Computed values

an S vacancy with added N near the interface of amorphous HfO2 on monolayer MoS2 (z = 1.5 Å into the MoS2 monolayer, with z = 0 at interface 1) was studied in HISS (remark: one site in one model; shallow levels aren't counted), where its most stable charge state for E_F at the valence band maximum of monolayer MoS2 equals 1 e and its charge state with the lowest formation energy for E_F at the CBM of ML MoS2 equals -1 e.
SiH3Br(ads) → SiH2Br(ads) + H(ads) on clean Si-terminated ZrSi2(021), axes c < a < b was studied in RPBE//rev-vdW-DF2 (remark: not checked against measurements), where its reaction energy with each species adsorbed separately equals -1.08 eV.
An ordered monolayer of the amine C12H27N (R-NH2 → RNH2*, R = dodecyl) on bare Nb(110) surface (areal density 5.21 nm⁻², 2-molecule supercell) was studied in rev-vdW-DF2 (remark: not checked against measurements), where its reaction energy per molecule relative to the uncoated surface and gas-phase molecules (negative = favorable) equals -1.80 eV, its area-normalized reaction energy with respect to the uncoated substrate and the vapor (negative values favorable) equals -9.4 eV/nm² and its work function Φ of the uncoated substrate equals 4.68 eV.
An O atom (bonded to 3 Ga; 3.34 Å from the defect) at interstitial H (charge -1; as a hydroxyl; nearest metals Ga at 2.4 Å, Ga at 2.5 Å, In at 2.6 Å, Ga at 2.8 Å and In at 3.2 Å) in a-InGaZnO (In:Ga:Zn = 2:3:1) was studied in LAK on r2SCAN geometries (remark: such values missed their lab check; a learned potential made the glass; the structure isn't a minimum in HSE06; metals trap two of the electrons, and in HSE06 such forms are almost never as stable as charge +1), where its ¹⁷O NMR quadrupolar coupling parameter C_Q equals 5.72 MHz.
Mo substituting for Ni at the Σ5 (310)[001] symmetric tilt grain boundary in fluorite NiSi2 (Γ = 1/0.92 atoms/nm²) was studied in r2SCAN (remark: not checked against measurements; may depend strongly on the coverage; the fracture surfaces are metastable; the cut leaves faces that lie above the crystal's plain ones), where its free-surface minus interface segregation energy per solute atom (Rice-Wang, negative = embrittling), with the solute at its as-cleaved surface site equals 0.63 eV, its change in ideal work of separation per area, solute remaining where cleavage leaves it equals 0.11 J/m^2 and its surface binding energy of the solute with respect to a substitutional site in bulk NiSi2, solute left in place on cleavage, negative for binding equals -0.33 eV.
Within r2SCAN, a Ga atom (bonded to 4 O; 3.41 Å from the defect) at interstitial H (charge -1; as H on metal; nearest metals Zn at 1.7 Å, Zn at 1.8 Å, Zn at 2.9 Å, Zn at 3.0 Å and Ga at 3.1 Å) in amorphous GaZnO_x (Ga/Zn = 1/5) (remark: such values missed their lab check; a learned potential made the glass; usually not the lowest form at this charge) is found to have a ⁷¹Ga C_Q of 16.4 MHz and an electric field gradient asymmetry parameter of 0.36.
The reaction O-H* + (O)2Ta(NMe2)3* → (O)3Ta(NMe2)2* + HNMe2 (later ligand exchange; following O-H* + Ta(NMe2)5 → O-Ta(NMe2)4* + HNMe2 and then O-H* + O-Ta(NMe2)4* → (O)2Ta(NMe2)3* + HNMe2; the grafted Ta is bonded to two O of the surface) on amorphous SiO2 with 4.1 OH per nm² (1.45 nm² cell) was studied in transition-state theory on HSE06-D3(BJ)//r2SCAN+rVV10 (remark: r2SCAN+rVV10 missed its lab check on barriers; a higher saddle may lie on the way; one patch of a glass that a learned potential made), where its log₁₀(k/s⁻¹) for barrier crossing at 100 °C equals 5.0, its log₁₀(k/s⁻¹) for barrier crossing at 200 °C equals 6.7, its log₁₀(k/s⁻¹) for barrier crossing at 300 °C equals 7.7 and its log₁₀(k/s⁻¹) for barrier crossing at 400 °C equals 8.5.
A substitutional N impurity at the O site adjacent to a substitutional Zr impurity at the Al site in alpha-aluminium oxide (charge +1, spin 1/2, about C1 symmetry, nucleus: Al with 5 O at 1.81 to 2.03 Å and 1 N at 1.93 Å, 1.93 Å from the atom with the most spin) was studied in r2SCAN on HSE06 geometries, where its net spin within the atom's Voronoi cell equals -0.002 electrons.
the gas-phase reaction Al(CH3CH(CH3)O)(CH3)F + HF → Al(CH3CH(CH3)O)F2 + CH4 was studied in CCSD(T)//ωB97X-D3(BJ), where its ΔH_r(T = 298 K) equals -170.2 kJ/mol.
the aqueous cleavage of the Si-H bond of SiH(NH2)2-H (a cluster model of hydrogen-rich nitride or polysilazane) by water (associative reaction in pure water with 3 more waters included explicitly) was studied in r2SCAN-D4/SMD//B3LYP-D4 (remark: this method missed its lab check), where its Gibbs energy of the fourth transition state relative to the separated reactants (Si-O forms and 2 H transfers, 25 °C) equals 24.6 kJ/mol, its ΔG_IM4 relative to the sum of the isolated reactants (adduct, T = 25 °C) equals -38.7 kJ/mol, its ΔG of TS5 (Si–H cleavage) vs. separated reactants at 25 °C equals 17.9 kJ/mol, its Gibbs energy of the fifth intermediate relative to the separated reactants (with the bond broken and a new group on the center, 25 °C) equals -18.7 kJ/mol, its Gibbs free energy of TS6 relative to separated reactants (H transfer, 25 °C) equals -20.0 kJ/mol and its Gibbs free energy change from the separated reactants to the product complex at 25 °C equals -113.3 kJ/mol.
outward F diffusion at the mixed Si/Ti-terminated (131) surface of C54-TiSi2 (axes a < b < c, the most weakly bound atom of an adsorbed layer of 9.5 F atoms/nm² (7 per cell), with the others left on the surface, from its most stable site up to 2.15 Å deep to that on the surface) was studied in BEEF-vdW on rescaled rev-vdW-DF2 geometries (remark: not checked against measurements; metastable, as a structure with a displaced host atom lies over 1 eV lower; the saddle leads to a state with another adatom moved), where its overall activation energy (no ZPE) equals 0.04 eV.
The etch step F2(g) → F (on a further Ge and a further Si) + F (on the site's neighbour Si), with the surface's Ge-Si parted (the first reaction of F2 near the Ge-Si back bond of (*Ge)(*Si)(*SiF)GeF) on Si0.5Ge0.5(100)-(2×1), with one F on each dimer atom (at a site with one Ge that starts bonded to F at 1.75, Si at 2.40, Si at 2.47 and Ge at 2.44 Å, 1.22 nm² cell) was studied in transition-state theory on r2SCAN+rVV10 (remark: this method missed its lab check on barriers; another bond may react more easily; one random arrangement of the alloy; the saddle may be that of another motion), where its log₁₀ of the barrier-crossing rate (s⁻¹ per free site) from the gas phase at 250 °C and 1 Torr equals 4.9 and its log₁₀ of the barrier-crossing rate (s⁻¹ per free site) from the gas phase at 600 °C and 1 Torr equals 4.6.